Simulation summary

When nickel germanide (Ni3Ge2) [Pnma] is calculated with r2SCAN, the net magnetic moment is 0.0 μB/atom.
When barium gold phosphide (Ba2AuP) [Fm-3m] is calculated with r2SCANh, the net magnetic moment is 0.0 μB/atom.
When half-Heusler ThPtSn is calculated with r2SCAN, the net magnetic moment is 0.0 μB/atom.
We ran HSE06 on zinc aluminum nitride (Zn3Al3N5) [R3m] and found that its net magnetic moment is 0.0 μB/atom.
When MnPtO4 [P21212] is calculated with r2SCAN+U, the net magnetic moment is 0.0 μB/atom.
We ran r2SCAN+rVV10 on alpha-cesium tetraiodocadmate and found that its net magnetic moment is 0.0 μB/atom.
We ran r2SCAN+rVV10 on yttrium technetium silicide (Y2Tc3Si) [P63/mmc] and found that its net magnetic moment is 0.0 μB/atom.
When In2P2O7 [P21/c] is calculated with r2SCAN+rVV10, the net magnetic moment is 0.0 μB/atom.
When copper(II) sulfide [P4/nmm] is calculated with r2SCAN, the net magnetic moment is 0.0 μB/atom.
When RhBi2 [Fm-3m] is calculated with r2SCAN+D3, the net magnetic moment is 0.0 μB/atom.
We ran r2SCAN on GeOs2SiS4 [P1] and found that its net magnetic moment is 0.0 μB/atom.
We ran PBEsol on scandium titanium nitride (Sc3TiN3) [Cm] and found that its net magnetic moment is 0.0 μB/atom.
When potassium barium mercury arsenide (KBaHgAs) [F-43m] is calculated with r2SCAN+rVV10, the net magnetic moment is 0.0 μB/atom.
We ran HSE06+D3 on sulfur dioxide [Aea2] and found that its net magnetic moment is 0.0 μB/atom.
When Rb4KTlCd2Ga2Se8 [Pc] is calculated with HSE06, the net magnetic moment is 0.0 μB/atom.
When potassium sodium lithium arsenide (KNaLiAs) [Pmn21] is calculated with r2SCAN, the net magnetic moment is 0.0 μB/atom.
We ran r2SCAN on intermetallic Fe2Ga [P-3m1] and found that its net magnetic moment is 1.7 μB/atom.
We ran r2SCAN on scandium vanadium carbide (ScVC2) [P63/mmc] and found that its net magnetic moment is 0.0 μB/atom.
We ran r2SCAN on lanthanum zinc nitride (La3ZnN2) [P63/mmc] and found that its net magnetic moment is 0.0 μB/atom.
We ran r2SCAN on SrGeSi4 [P-3m1] and found that its net magnetic moment is 0.0 μB/atom.
We ran r2SCAN on AgUS3 [C2/m] and found that its net magnetic moment is 0.0 μB/atom.
When iron antimonate [I41md] is calculated with HSE06, the net magnetic moment is 0.0 μB/atom.
We ran r2SCAN on MgRuSe4 [P21/c] and found that its net magnetic moment is 0.0 μB/atom.
We ran r2SCAN on Ca5(BO3)3F [Cm] and found that its net magnetic moment is 0.0 μB/atom.
When molybdenum pentoxide [Cmm2] is calculated with r2SCAN+U, the net magnetic moment is 0.0 μB/atom.
When TlSbS2 [P21/c] is calculated with r2SCAN, the net magnetic moment is 0.0 μB/atom.
We ran r2SCAN on hafnium tungstate [Pma2] and found that its net magnetic moment is 0.0 μB/atom.
We ran r2SCAN on RuSi3 [P63/mmc] and found that its net magnetic moment is 0.0 μB/atom.
When intermetallic CoGa4Al [I4/mcm] is calculated with r2SCAN, the net magnetic moment is 0.0 μB/atom.
When holmium cobalt boride (HoCo2B2) [I4/mmm] is calculated with r2SCAN (remark: 4f moments left out), the net magnetic moment is 0.0 μB/atom.
We ran r2SCAN+U on Tm9Cr3Sb4O28 [P2] (remark: 4f moments left out; the magnetic order is undecided) and found that its net magnetic moment is 0.2 μB/atom.
When Cs2RbKHf2Mo2N8 [P21] is calculated with HSE06, the net magnetic moment is 0.0 μB/atom.